First-principles data

With DFT (r2SCAN), we obtain for MoO3 (Pna21) (at 600 K) a median phonon MFP for thermal transport of 2.1 nm, a median phonon group velocity (heat-carrying modes) of 2.9 km/s and a median relaxation time of heat-carrying phonons of 0.71 ps. With r2SCAN+rVV10, we obtain for monoclinic CdSnSbP (Cc) (at a temperature of 600 K) a median phonon MFP for thermal transport of 97 nm, a median phonon group velocity (heat-carrying modes) of 2.0 km/s and a median relaxation time of heat-carrying phonons of 47 ps. With DFT (r2SCAN), we obtain for orthorhombic Li3Sr2TaN4 (Pnnm) (at a temperature of 300 K) a median phonon MFP for thermal transport of 37 nm, a median phonon group velocity (heat-carrying modes) of 2.9 km/s and a median relaxation time of heat-carrying phonons of 11 ps. Calculations on tetragonal CrTiWO6 (P42nm) (at a temperature of 300 K) with r2SCAN+U yield a median phonon MFP for thermal transport of 57 nm, a median phonon group velocity (heat-carrying modes) of 3.5 km/s and a median relaxation time of heat-carrying phonons of 14 ps. Calculations on YAM (Y4Al2O9) (at a temperature of 600 K) with DFT (r2SCAN) yield a median phonon MFP for thermal transport of 13 nm, a median phonon group velocity (heat-carrying modes) of 3.4 km/s and a median relaxation time of heat-carrying phonons of 4.0 ps. With DFT (r2SCAN), we obtain for M-fergusonite DyTaO4 (at a temperature of 600 K) a median phonon MFP for thermal transport of 8.6 nm, a median phonon group velocity (heat-carrying modes) of 2.7 km/s and a median relaxation time of heat-carrying phonons of 3.1 ps. With DFT (r2SCAN), we obtain for Bi2W3O10(TeO3)2 (C2/c) (at 300 K) a median phonon MFP for thermal transport of 3.7 nm, a median phonon group velocity (heat-carrying modes) of 1.5 km/s and a median relaxation time of heat-carrying phonons of 3.1 ps. Calculations on ZnP (P-1) (at 300 K) with DFT (r2SCAN) yield a median phonon MFP for thermal transport of 48 nm, a median phonon group velocity (heat-carrying modes) of 2.8 km/s and a median relaxation time of heat-carrying phonons of 16 ps. Calculations on Mg2TaN3 (Cmc21) (at 600 K) with DFT (r2SCAN) yield a median phonon MFP for thermal transport of 77 nm, a median phonon group velocity (heat-carrying modes) of 3.3 km/s and a median relaxation time of heat-carrying phonons of 23 ps. Calculations on monoclinic MoTe2O7 (P21/c) (at a temperature of 600 K) with DFT (r2SCAN) yield a median phonon MFP for thermal transport of 8.0 nm, a median phonon group velocity (heat-carrying modes) of 1.9 km/s and a median relaxation time of heat-carrying phonons of 3.6 ps. Calculations on CaFe2O4-type BaDy2O4 (at a temperature of 600 K) with DFT (r2SCAN) yield a median phonon MFP for thermal transport of 17 nm, a median phonon group velocity (heat-carrying modes) of 2.5 km/s and a median relaxation time of heat-carrying phonons of 6.1 ps. With r2SCAN+rVV10, we obtain for orthorhombic Ba2InGaS5 (Cmc21) (at a temperature of 300 K) a median phonon MFP for thermal transport of 13 nm, a median phonon group velocity (heat-carrying modes) of 2.1 km/s and a median relaxation time of heat-carrying phonons of 6.2 ps. Calculations on O3-type NaCrS2 (at a temperature of 300 K) with DFT (r2SCAN) yield a median phonon MFP for thermal transport of 19 nm, a median phonon group velocity (heat-carrying modes) of 3.1 km/s and a median relaxation time of heat-carrying phonons of 5.5 ps. Calculations on trigonal LaScTeO6 (P-31c) (at a temperature of 300 K) with DFT (r2SCAN) yield a median phonon MFP for thermal transport of 21 nm, a median phonon group velocity (heat-carrying modes) of 2.7 km/s and a median relaxation time of heat-carrying phonons of 8.1 ps. Calculations on alpha-SrCr2O4 (at a temperature of 300 K) with r2SCAN+U yield a median phonon MFP for thermal transport of 29 nm, a median phonon group velocity (heat-carrying modes) of 3.7 km/s and a median relaxation time of heat-carrying phonons of 8.3 ps. Calculations on tetragonal BaSeO4 (I41/a) (at a temperature of 300 K) with DFT (r2SCAN) yield a median phonon MFP for thermal transport of 6.4 nm, a median phonon group velocity (heat-carrying modes) of 2.1 km/s and a median relaxation time of heat-carrying phonons of 2.9 ps.